A sheet of Ge2Te3 in P-31m, no. 162 (1 monolayer) was studied in r²SCAN+rVV10, where its ⟨dNN⟩ equals 2.611 Å, its vertical distance between the top and bottom atoms equals 3.776 Å and its a-axis length equals 6.917 Å.

Within r2SCAN, the (110) facet of CrMnCoSi in F-43m, no. 216 (4.0 Å thick film) is found to have a specific surface energy of 1.49 J/m^2.

Within PBEsol+DMFT, a neutral Sr vacancy in SrCuMnSe3 in P21/m (24-atom cell) is found to have a largest paramagnetic-state d-shell local moment at long times of 4.091 μB and a maximum short-time (τ = 0) d-shell moment of 4.185 μB.

The (100) surface of Cd5S4Te in I-4m2 (6.3 Å film) was studied in r²SCAN+rVV10, where its electron affinity equals 3.98 eV.

Zr3NiIrPdAl3 in P-6, no. 174 was studied in PBEsol, where its ΔEf equals -0.80 eV per atom.

Within BEEF-vdW, the neutral point defect Al_Pt in Ti2PtAl3 in P63/mmc, no. 194 (supercell size: 36 atoms) is found to have a D(E) averaged from about 0.4 eV below to about 0.4 eV above EF of 0.867 states/eV per atom, a spin polarization around the Fermi energy of -6.37 % and a largest on-site spin moment of 0.345 μB.

A (001) film of Ta3GeSi5 (~13 Å thick ({0001} of the parent hexagonal lattice)) was studied in r²SCAN+rVV10, where its work function equals 4.28 eV.

The (110) facet of Ta2VFe in Fm-3m, no. 225 (6.5 Å thick film) was studied in r2SCAN, where its specific surface energy equals 2.87 J/m^2.